## In₄CuNi, slab model of the (101) surface, roughly 7 Å in thickness, a {111} face of the cubic parent, outermost indium substituted with gold
rev-vdW-DF2 results
WF: 5.0 eV

## beta′-Cu₄Ti, (100) surface plane, slab thickness = 11.6 Å
r²SCAN results
WF: 4.5 eV

## tetragonal Mg₄Ca₃ (No. 139), (101) surface plane, slab thickness = 11.1 Å
r²SCAN results
WF: 3.3 eV

## Sr3MgIn2, (110) film, about 9 Å thick, with Al for the outermost In
PBEsol results
WF: 3.1 eV

## TiRhGe, (11-20) film, about 9 Å thick (on the ordered crystal's own axes)
HSE06 results
WF: 4.4 eV

## Cu₅Rh, slab model of the (010) surface, about 7 Å thick, with platinum in place of the outermost copper
vdW-DF3-opt1 results
WF: 5.8 eV

## orthorhombic InZr₅ (No. 65), (100) surface plane, slab thickness = 4.4 Å
r²SCAN results
WF: 3.6 eV

## hexagonal Zr₄C₂TeSe (No. 187), (112̄0) surface plane, slab thickness = 3.5 Å
LDA results
WF: 4.3 eV